Task: estimate the Boltzmann equation in r2SCAN+U result for Y2Cu2O5 (space group #62) (remark: without scattering by spins).
Answer: lattice thermal conductivity anisotropy κ_max/κ_min at 300 K (r2SCAN+U, BTE) 1.03, smallest principal value of the lattice thermal conductivity tensor at 300 K from the Boltzmann transport equation with r²SCAN+U 6.42 W/(m K) and κ_l,avg at T = 300 K from r²SCAN+U 6.50 W/(m K)

Task: estimate the Boltzmann equation in r2SCAN+U result for La7Mo7O30 (space group R-3) (remark: without scattering by spins).
Answer: lattice thermal conductivity anisotropy κ_max/κ_min at 300 K (r2SCAN+U, BTE) 1.16, smallest principal value of the lattice thermal conductivity tensor at 300 K from the Boltzmann transport equation with r²SCAN+U 1.98 W/(m K) and κ_l,avg at T = 300 K from r²SCAN+U 2.10 W/(m K)

Q: What does Boltzmann equation in r2SCAN+U give for CaCo3O(PO4)3 (space group #11) (remark: without scattering by spins)?
A: The lattice thermal conductivity anisotropy κ_max/κ_min at 300 K (r2SCAN+U, BTE) is 1.79, the smallest principal value of the lattice thermal conductivity tensor at 300 K from the Boltzmann transport equation with r²SCAN+U is 1.48 W/(m K), the Tr(κ_ph)/3 at 300 K from the phonon Boltzmann equation at the r2SCAN+U level is 1.96 W/(m K) and the r2SCAN+U direction-averaged lattice thermal conductivity κ_L for 50 nm grains at 300 K is 1.6 W/(m K).

Task: estimate the Boltzmann equation in r2SCAN+U result for Sr3Cu2O5 (space group Immm) (remark: without scattering by spins).
Answer: lattice thermal conductivity anisotropy κ_max/κ_min at 300 K (r2SCAN+U, BTE) 1.51, smallest principal value of the lattice thermal conductivity tensor at 300 K from the Boltzmann transport equation with r²SCAN+U 6.19 W/(m K) and Tr(κ_ph)/3 at 300 K from the phonon Boltzmann equation at the r2SCAN+U level 7.40 W/(m K)

Q: What does Boltzmann equation in r2SCAN+U give for T′-La2CuO4 (space group #139) (remark: without scattering by spins)?
A: The lattice thermal conductivity anisotropy κ_max/κ_min at 300 K (r2SCAN+U, BTE) is 1.93, the smallest principal value of the lattice thermal conductivity tensor at 300 K from the Boltzmann transport equation with r²SCAN+U is 4.36 W/(m K) and the κ_l,avg at T = 300 K from r²SCAN+U is 7.06 W/(m K).

Task: estimate the Boltzmann equation in r2SCAN+U result for Fe8O9 (space group #2) (remark: without scattering by spins).
Answer: lattice thermal conductivity anisotropy κ_max/κ_min at 300 K (r2SCAN+U, BTE) 1.17, smallest principal value of the lattice thermal conductivity tensor at 300 K from the Boltzmann transport equation with r²SCAN+U 3.77 W/(m K) and Tr(κ_ph)/3 at 300 K from the phonon Boltzmann equation at the r2SCAN+U level 4.10 W/(m K)